DFT results

At the ωB97M-V//r2SCAN+rVV10 level, the reaction O-H* + SiH3(NiPr2) → O-SiH3* + HNiPr2 (first ligand exchange) on amorphous SiO2 with 4.1 OH per nm² (1.45 nm² cell) (remark: not checked against measurements; one patch of a glass that a learned potential made; the reference surface relaxed to a lower form) shows an adsorption energy before reaction (negative if bound) of -1.09 eV, a reaction energy (from the separated reactants to the separated products) of -0.69 eV, a reaction energy (from the separated reactants to the separated products, at the best site found) of -0.79 eV, a reaction energy (from the separated reactants to the adsorbed products, before desorption) of -1.28 eV and a desorption energy of the gaseous product of 0.59 eV.